The S_As–H_i pair in CuAu-type In0.5Ga0.5As (long-range-ordered alloy) was studied in HSE06 hybrid DFT, where its (2+/0) transition level above the valence band equals 0.27 eV and its (2+/0) transition level below the conduction band equals 0.35 eV. Within DD-RSH-CAM, Si_Al in chalcopyrite copper aluminum ditelluride is found to have a (+/0) donor level above the valence band of 1.44 eV, a donor ionization energy (+/0) of 1.14 eV, an acceptor ionization energy (0/-) of 1.56 eV and a (0/-) acceptor level below the conduction band of 1.02 eV. Within r2SCAN+rVV10 with HSE06 band edges, La_Ba in monoclinic Ba2SiSe4 in No. 11 (Wyckoff position 2e at (0.21, 0.25, 0.04)) (remark: further charges may be stable) is found to have a (+/-) transition level above the valence band of 2.58 eV and a (+/-) transition level below the conduction band of 0.67 eV. Within r2SCAN with HSE06 band edges, W_Bi in russellite bismuth tungstate (site 4a: 0.02 0.58 0.49) (remark: further charges may be stable) is found to have a (3+/2+) triple donor level above the valence band of 2.68 eV and a (3+/2+) triple donor level below the conduction band of 0.67 eV. B_Si in monoclinic ordered TiPtSn0.5Si0.5 in No. 6 (site 1a: 0.25 0 0.24) was studied in r2SCAN with HSE06 band edges, where its (+/0) donor level above the valence band equals 0.12 eV, its donor ionization energy (+/0) equals 1.31 eV, its acceptor ionization energy (0/-) equals 0.15 eV and its (0/-) acceptor level below the conduction band equals 1.28 eV. Within r2SCAN+rVV10 with HSE06 band edges, V_Mg in orthorhombic MgHg2S3 in No. 44 is found to have a (4+/2+) transition level above the valence band of 0.44 eV, a (4+/2+) transition level below the conduction band of 1.10 eV, a (2+/0) transition level above the valence band of 0.79 eV, a (2+/0) transition level below the conduction band of 0.75 eV, a (0/2-) transition level above the valence band of 0.81 eV and a (0/2-) transition level below the conduction band of 0.73 eV. V_K in rhombohedral K3Ag3As2 in No. 166 (site 3a: 0 0 0) was studied in r2SCAN+rVV10 with HSE06 band edges, where its acceptor ionization energy (0/-) equals 0.08 eV and its (0/-) acceptor level below the conduction band equals 1.56 eV. O vacancy in Sr3GeO in Pnma was studied in r2SCAN+rVV10 with HSE06 band edges (remark: further charges may be stable), where its (+/0) donor level above the valence band equals 0.41 eV and its donor ionization energy (+/0) equals 0.32 eV.